the aqueous oxidation of the Si-Si bond of Si(OSiH3)2(SiH3)-SiH3 (a cluster model of silicon under its native oxide) by peracetic acid (3 further explicit waters, etchant at 1 mol/L, multistep oxidation) was studied in ωB97M-V/SMD//B3LYP-D4 (remark: this method missed its lab check), where its electronic energy change on forming the reactant complex from the isolated reactants equals -39.9 kJ/mol, its ΔE_elec of TS1 (Si–O formation, 3 H transfers) vs. separated reactants equals 6.2 kJ/mol, its electronic energy of the intermediate adduct with respect to the isolated reactants equals -1.1 kJ/mol, its electronic energy of the second transition state relative to the separated reactants (Si-O forms, Si-Si breaks and O-O breaks) equals 15.3 kJ/mol and its electronic energy change from the isolated reactants to the product complex equals -596.0 kJ/mol.
Within PBEsol ΔSCF on r2SCAN+rVV10 geometries, an F atom (in ClF; bonded to Cl) of reacted ClF3 (split into ClFO (with O from the slab, with no bond to the surface) and 2 × F (on Si)) on dried amorphous SiO2, with strained, exposed Si and 1.4 free OH per nm² (coverage 0.69 per nm²) (remark: not checked against measurements; one small patch, and a learned potential made the glass; the surface is metastable, as it has a lower form; other products may be lower; less sure, as electrons probably drifted into a level that the hole pulls down) is found to have a ΔBE(F 1s) relative to the site-averaged value for F bonded to Cl in gas-phase ClF3 of -0.59 eV.
a single Ir adatom on fcc Co(111) was studied in r2SCAN+rVV10 (remark: this method missed its lab check on barriers), where its adatom migration barrier for hopping in the most favorable direction equals 0.025 eV.
O vacancy with added F near the amorphous Al2O3/amorphous In3GaZn2O8 interface (5.2 Å into the amorphous Al2O3 from interface 1) was studied in HISS (remark: one site in one model; a nearby site is lower; a lower state of another sort isn't counted; a lower structure may be missing; not checked against measurements), where its dissociation energy for release of a free F atom, E_F = E_VBM of a-In3GaZn2O8 equals 2.84 eV, its F binding energy with E_F at midgap of a-In3GaZn2O8 (free-atom reference, positive = bound) equals 4.43 eV and its binding energy E_b referenced to an isolated F atom, positive for a bound state, for the Fermi level at the conduction band minimum of amorphous In3GaZn2O8 equals 6.03 eV.
CH(ads) on Ru(10-11) was studied in optB88-vdW//rev-vdW-DF2 (remark: the same calculation in rev-vdW-DF2 missed its lab check), where its formation energy referenced to gas-phase CH4 and H2 equals 0.05 eV.
Within r2SCAN-D4//ωB97X-D3(BJ), O atom loss from gaseous RuO2F2 to form RuOF2 (remark: not checked against measurements) is found to have a bond cleavage energy at 0 K of 4.18 eV.
a freestanding (101)-oriented tetragonal Hf0.5Zr0.5O2 (P42/nmc) thin film with a thickness of 5 cation layers (indexed on a 3.6 × 3.6 × 5.2 Å cell, Hf and Zr in alternate planes, with 1 NH3 taken up on each face per 45 Å² cell) was studied in r2SCAN+rVV10 (remark: not checked against measurements; it may have no barrier to the lower form; sensitive to the arrangement of H; only metastable), where its mean Bader charge of the cations in cation layer 1 from the higher-vacuum-level face equals 2.64 e, its mean Bader charge of the cations in cation layer 2 from the higher-vacuum-level face equals 2.68 e, its mean Bader charge of the cations in cation layer 3 from the higher-vacuum-level face equals 2.68 e, its mean Bader charge of the cations in cation layer 4 from the higher-vacuum-level face equals 2.68 e and its mean Bader charge of the cations in cation layer 5 from the higher-vacuum-level face equals 2.65 e.
Within r2SCAN+rVV10, the reaction Si-C + H2O → Si-OH + H-C of one molecule with one Si-C bond in amorphous organosilica (SiCOH) with a quarter of its siloxane linkages replaced by Si-CH2-Si (represented by Si32C16O48H32) (at one 1.86 Å bond picked as typical, with the attacked Si bonded to 2 O and 2 C, and the leaving C to 2 H and 2 Si at angles of 108°, 110° and 118° to the bond) (remark: the glass is a bond-switching model) is found to have a ZPE correction to the energy of the reactant complex (relative to the isolated molecule and pristine glass) of 0.08 eV, a ZPE correction to the TS energy (relative to the gas-phase molecule and the empty glass) of -0.04 eV and a ΔZPE of reaction (vs. free molecule + bare glass) of 0.11 eV.
Within r²SCAN, an O atom (bonded to 1 In, 1 Ga and 1 Zn at 1.85 to 2.08 Å) in a-InGaZnO4 at a low density of 4.75 g/cm³ (defect-free, quenched sample 4) (remark: such values missed their lab check; a learned potential made the glass) is found to have a C_Q (e²qQ/h) of ¹⁷O of 5.32 MHz and an EFG tensor asymmetry of 0.31.
Within RPBE//rev-vdW-DF2, the reaction Co(iPr-dad)* → Co* + iPr-dad* on Al/Co-terminated CoAl(110) (iPr-dad: 1,4-diisopropyl-1,4-diazabutadiene) (remark: the program warned about an electronic state; DFT didn't follow the whole path) is found to have an intrinsic activation energy of the surface step, from the adsorbed reactant of 0.85 eV.
the gas-phase dissociative ionization e⁻ + MoCl2(NCMe)2 → MoCl(NCMe)2⁺ + Cl + 2 e⁻ (NCMe: acetonitrile) was studied in B2GP-PLYP-D3(BJ)//ωB97X-D3(BJ) (remark: not checked against measurements), where its thermodynamic threshold (T = 0 K) equals 9.66 eV.
a free pair of neutral neon and iodine atoms (lowest electronic state found, relative to the separate atoms) was studied in scalar-relativistic ωB97M-V (remark: not checked against measurements), where its potential energy of interaction with the atoms 0.5 Å apart equals 1031.6 eV, its potential energy of interaction with the atoms 0.6 Å apart equals 596.1 eV, its potential energy of interaction with the atoms 0.7 Å apart equals 369.5 eV, its potential energy of interaction with the atoms 0.8 Å apart equals 234.5 eV, its potential energy of interaction with the atoms 0.9 Å apart equals 146.5 eV and its potential energy of interaction with the atoms 1 Å apart equals 91.53 eV.
Pt(MeCp)Me3 adsorbed on bare TiN(111), ending in Ti (coverage 1.08 per nm², intact) was studied in r2SCAN+rVV10 (remark: partly dissociated, with a bond stretched by over 18%; the slab's magnetism is unchecked; the slab's magnetism is probably much exaggerated; at best metastable, as a reacted form is lower in r2SCAN+rVV10), where its Bader net charge on the adsorbed molecule or its fragments equals -1.89 e, its ΔΦ_ads equals -0.82 eV and its modulus of the adsorbate's Hirshfeld-projected spin magnetic moment equals 0.13 μ_B.
RhCl2(ads) on Rh(211) was studied in r2SCAN+rVV10//rev-vdW-DF2 (remark: the same calculation in rev-vdW-DF2 missed its lab check; the slab's lower magnetic state isn't used), where its formation energy (reference species: Rh(s), HCl(g), H2(g)) equals -2.80 eV.
Within rev-vdW-DF2, solid C3H6Cl6Si3 (SMILES Cl[Si]1(Cl)C[Si](Cl)(Cl)C[Si](Cl)(Cl)C1) (molecular crystal, space group P-1, 2 formula units per primitive cell) (remark: this method missed its lab check on differences between like compounds; this functional's sublimation energies depend on the pseudopotentials) is found to have a static sublimation energy without vibrational contributions of 107.5 kJ/mol, a ΔH_sub(298 K) of 103.1 kJ/mol, a ΔE (crystal → unrelaxed gas-phase molecules) of 111.7 kJ/mol and a single-molecule energy change on optimisation in vacuo from the solid-state geometry of -4.1 kJ/mol.
antiparallel bilayer PtSe2 halfway between the AbC AcB and AbC BaC stackings (at -2% biaxial strain, sites lettered from the bottom, anions in capitals) was studied in optB86b-vdW (remark: not checked against measurements; sensitive to the choice of valence shells), where its stacking energy with respect to AbC AcB equals 26.37 meV per unit cell and its d_int (distance between the layers' facing atomic planes) equals 3.048 Å.
A substitutional Cu atom in diamond cubic Si (net spin 0 μB at charge -1 and 1 μB at charge -2) was studied in HSE06 (remark: the spin is unsure; such barriers missed their lab check, and real ones can be far lower), where its classical electron capture barrier at charge -1 from the configuration coordinate diagram equals 0.01 eV, its Marcus barrier for conduction-band electron capture by the -1 charge state equals 0.01 eV and its Marcus barrier for hole capture in charge state -2 equals 1.67 eV.
wurtzite AlN with Zn on 12.5% of the cation sites and Hf on 12.5% of the cation sites (stress-free, one quasi-random Al36Zn6Hf6N48 cell, single domain) was studied in PBEsol (remark: not checked against measurements), where its second-order elastic constant C11 equals 321 GPa, its second-order elastic constant C12 equals 142 GPa, its second-order elastic constant C13 equals 121 GPa, its second-order elastic constant C33 equals 250 GPa and its second-order elastic constant C44 equals 93 GPa.
CF4 adsorbed on Mo(110), with half a layer of O in threefold hollows (2×1) (coverage 0.89 per nm², intact) was studied in r2SCAN+rVV10, where its Bader net charge on the adsorbed molecule or its fragments equals -0.03 e and its ΔΦ_ads equals -0.13 eV.
Within HISS, an O vacancy with added NH near the interface of amorphous SiO2 on amorphous InGaZnO4 (0.8 Å into the amorphous InGaZnO4 from interface 1) (remark: one site in one model; a lower structure may be missing; not checked against measurements) is found to have a NH binding energy referenced to the isolated radical (E_F at the conduction band edge E_C of amorphous InGaZnO4, positive if favorable) of 5.67 eV.
the F-43m InP host with sulfur incorporated at 1.56% of the phosphorus lattice positions (3.1×10²⁰ cm⁻³) (periodic array of neutral dopants, at the undoped r2SCAN+rVV10 lattice, no spin-orbit coupling) was studied in r²SCAN (remark: the same calculation in HSE06 missed its lab check), where its theoretical ΔE_g on doping (host-like band edges) equals -0.037 eV.
Within LAK on r2SCAN geometries, an O atom (bonded to 3 In; 3.56 Å from the defect) at an O vacancy holding one H (charge -1; as H on metal; the missing O was bonded to 2 In and 2 Zn; nearest metals Zn at 1.5 Å, In at 2.1 Å, In at 2.2 Å, Zn at 2.4 Å and In at 3.4 Å) in In-Ga-Zn oxide (amorphous, 2:1:1 metal atomic ratio) (remark: such values missed their lab check; a learned potential made the glass; it may ionize in a larger cell; metals trap two of the electrons, and in HSE06 such forms are almost never as stable as charge +1) is found to have a C_Q (e²qQ/h) of ¹⁷O of 3.18 MHz.
Within PBEsol ΔSCF on r2SCAN+rVV10 geometries, a Hf atom (in C6H18HfN3; bonded to 3 N, and to 3 O of the surface) of the adsorbed product of the step Hf(NMe2)4 → Hf(NMe2)3* + NMe2* on bare monoclinic HfO2(-111) (coverage 0.76 per nm²) (remark: not checked against measurements; the product may have lower forms; less sure for a transition metal in a compound) is found to have a XPS chemical shift of Hf 4f7/2 with respect to Hf bonded to 4 N in TDMAHf vapor of 0.91 eV.
Within r2SCAN+rVV10, dicobalt hexacarbonyl tert-butylacetylene adsorbed on Si0.5Ge0.5(100)-(2×1), with one H on each dimer atom (coverage 0.41 per nm², intact) (remark: one random arrangement of the alloy) is found to have a shortest non-bonded adsorbate Co to surface H distance of 3.15 Å.
Within optB88-vdW//rev-vdW-DF2, the reaction Co(Cp)* → Co(cyclo[CCHCHCHCH])* + H* on Co/Si-terminated CoSi(100) precovered with 13.7 Si per nm² (1.17 nm² cell) (remark: the same calculation in rev-vdW-DF2 missed its lab check on clean surfaces' barriers; the surface itself rearranges) is found to have a transition-state energy relative to the separately adsorbed products of 2.26 eV and a transition-state energy relative to that on the clean surface, both referenced to the gas phase of 1.22 eV.
Within harmonic transition-state theory on r2SCAN+rVV10//rev-vdW-DF2, NH2(a) → NH(a) + H(a) on the Si-terminated (10-12) face of TaSi2 (remark: the same calculation in rev-vdW-DF2 missed its lab check on barriers; the surface itself rearranges) is found to have a log10 k_fwd (s⁻¹) at 200 °C of -0.6, a log10 k_fwd (s⁻¹) at 300 °C of 1.8, a log10 k_fwd (s⁻¹) at 400 °C of 3.5 and a base-10 logarithm of the per-site reverse rate constant in s⁻¹ at 300 °C and unit coverages of -1.2.
a 5-layer stack of WSe2 in AbA BcB CaC AcA CbC stacking (sites lettered from the bottom, anions in capitals) was studied in rev-vdW-DF2 with spin-orbit coupling (remark: not checked against measurements), where its mean electrostatic potential at the atomic positions in layer 2 referenced to that in layer 1 (bottom layer counted first) equals -42.3 mV, its mean electrostatic potential at the atomic positions in layer 3 referenced to that in layer 2 (bottom layer counted first) equals -52.2 mV, its mean electrostatic potential at the atomic positions in layer 4 referenced to that in layer 3 (bottom layer counted first) equals -2.0 mV and its mean electrostatic potential at the atomic positions in layer 5 referenced to that in layer 4 (bottom layer counted first) equals -60.1 mV.
Within PBEsol, the coincidence interface of Cu(111) with Si-terminated 3C-SiC(111) (matched at 13:9 surface cells, rotated by 13.9°, SiC strained by -1.4% and -1.4%) (remark: not checked against measurements; an idealized interface) is found to have a W_sep for cleavage within the Cu, interfacial Cu layer left on the interface of 3.07 J/m2.
the aqueous cleavage of the B-N bond of B(OH)2-NHB(NH2)2 (a cluster model of boron nitride) by HF with H3O⁺ (3 further explicit waters, etchant at 1 mol/L, its parts already together, associative path) was studied in PBE0-D3(BJ)/SMD//B3LYP-D4 (remark: this method missed its lab check), where its product-complex free energy at 25 °C, referenced to the free reactants equals -47.7 kJ/mol.
Within ωB97X-D3(BJ), gaseous Mo(CO)(NO) (name: carbonyl(nitrosyl)molybdenum) (remark: a ground state's spin is unsure) is found to have a q_Hirshfeld(Mo) of 0.45 e, a Hirshfeld charge on the CO ligand of -0.19 e, a Hirshfeld charge on the nitrosyl ligand of -0.26 e, a net Hirshfeld spin population at the Mo site of 1.27, a Hirshfeld spin on the bound CO of -0.01 and a Hirshfeld spin population on the nitrosyl ligand of -0.27.
Within r²SCAN, an O atom (bonded to 1 In and 2 Ga at 1.84 to 2.09 Å) in amorphous In-Ga-Zn oxide (In:Ga:Zn = 1:3:6) (defect-free, quenched sample 2) (remark: such values missed their lab check; a learned potential made the glass) is found to have a C_Q (e²qQ/h) of ¹⁷O of 4.99 MHz and an EFG tensor asymmetry of 0.31.
Within r2SCAN+rVV10//rev-vdW-DF2, I atom transfer from adsorbed SiFI3 to the Si-terminated (112) surface of tetragonal MoSi2, leaving SiFI2* (remark: the same calculation in rev-vdW-DF2 missed its lab check) is found to have an apparent activation energy relative to the gas-phase reactant of -1.74 eV.